Simulation summary

- Ag6F12Sb (space group R-3): r²SCAN (remark: without LO-TO splitting) highest optical phonon frequency at Γ 616 cm⁻¹
- Ag2BaGeS3Se (space group P1): HSE06 with spin–orbit coupling intrinsic conductivity per unit relaxation time (σ/τ) along the best-conducting principal axis at T = 900 K 0.00054 ×10¹⁸ per Ω m s, undoped electrical conductivity over relaxation time along the second principal axis at 900 K 0.00044 ×10¹⁸ per Ω m s, smallest principal value of intrinsic σ/τ at 900 K 0.00031 ×10¹⁸ per Ω m s
- ClNa3O4W (space group P4/nmm): HSE06 ion-clamped dielectric constant 2.49, refraction index 1.58, optical anisotropy Δn 0.001, reflectivity below the band gap 0.050, electronic polarisability 11.7 Å³ per formula unit
- AsIrS (space group Pca21): r²SCAN ion-clamped dielectric constant 13.7, ionic part of the relative permittivity 3.04, refraction index 3.70, optical anisotropy Δn 0.025, reflectivity below the band gap 0.330, electronic polarisability 9.47 Å³ per formula unit
- MgS3Zn2 (space group Imm2), conduction-band electrons: r2SCAN with spin–orbit coupling maximum PF/τ at 300 K 1.9 ×10¹⁰ W/(m K² s), maximum PF/τ at 600 K 5.3 ×10¹⁰ W/(m K² s), maximum PF/τ at 900 K 9.6 ×10¹⁰ W/(m K² s)
- Al5P3Se3 (space group Pmm2): r²SCAN (remark: signs depend on the cell's orientation) Pockels coefficient r51 1.21 pm/V, Pockels coefficient r23 -1.14 pm/V, Pockels coefficient r42 -1.14 pm/V, Pockels coefficient r13 0.95 pm/V, Pockels coefficient r33 0.41 pm/V
- S4Y2Zn (space group Pnma), conduction-band electrons: HSE06 with spin–orbit coupling thermopower S with 1e+18 carriers/cm³ at 300 K -512 uV/K, thermopower S with 1e+19 carriers/cm³ at 300 K -321 uV/K, thermopower S with 1e+20 carriers/cm³ at 300 K -169 uV/K, thermopower S with 1e+21 carriers/cm³ at 300 K -52 uV/K
- AsBeGeP (space group I212121), T/K = 300: r²SCAN force from third-order IFCs as % of that from second-order IFCs at classical thermal displacements 15, 100 × τ_4ph⁻¹/τ_total⁻¹ for heat-carrying modes 5, coherences' conductivity κ_C as a percentage of total lattice thermal conductivity 0.00
- AsSb2Se2 (space group C2/m), T/K = 300: r2SCAN+rVV10 frequency below which phonons contribute 50% of κ_L 32 cm⁻¹, frequency below which phonons contribute 90% of κ_L 82 cm⁻¹
- HfO4V (space group P2/c): r2SCAN+U constant-volume specific heat capacity at 298 K 0.372 J/(g K)
- CsNaS (space group P4/nmm): r2SCAN+rVV10 mean vibrational wavenumber of the Cs sublattice 58 cm⁻¹, mean vibrational wavenumber of the Na sublattice 174 cm⁻¹, mean vibrational wavenumber of the S sublattice 166 cm⁻¹
- Cl3NPr4S3 (space group P63mc): r²SCAN (remark: without LO-TO splitting) highest optical phonon frequency at Γ 511 cm⁻¹
- AlCuSTe (space group I212121), free holes: r2SCAN with spin–orbit coupling (remark: The undoped crystal's own electrons and holes change the coefficient by 10 μV/K or more up to 10¹⁸ per cm³ at 900 K, and the second set's often at heavier doping and lower temperature too. Those values hang on the gap, and on giving electrons and holes the same relaxation time. r2SCAN usually makes a gap too narrow. HSE06 gives these bands a gap of 1.65 eV) maximum PF/τ at 300 K 31 ×10¹⁰ W/(m K² s), maximum PF/τ at 600 K 58 ×10¹⁰ W/(m K² s), maximum PF/τ at 900 K 71 ×10¹⁰ W/(m K² s)
- MnO5PZn (space group C2/c), T/K = 300: r2SCAN+U force from third-order IFCs as % of that from second-order IFCs at classical thermal displacements 14, 100 × τ_4ph⁻¹/τ_total⁻¹ for heat-carrying modes 23, coherences' conductivity κ_C as a percentage of total lattice thermal conductivity 26
- srebrodolskite (dicalcium ferrite): r2SCAN+U rms displacement of O along the a axis at 298 K 0.093 Å, rms displacement of O along the b axis at 298 K 0.085 Å, root mean square atomic displacement (O, ∥ c, 298 K) 0.084 Å
- AgFSrTe (space group P4/nmm), free holes: HSE06 with spin–orbit coupling thermopower S with 1e+18 carriers/cm³ at 300 K 483 uV/K, thermopower S with 1e+19 carriers/cm³ at 300 K 286 uV/K, thermopower S with 1e+20 carriers/cm³ at 300 K 102 uV/K, thermopower S with 1e+21 carriers/cm³ at 300 K 44 uV/K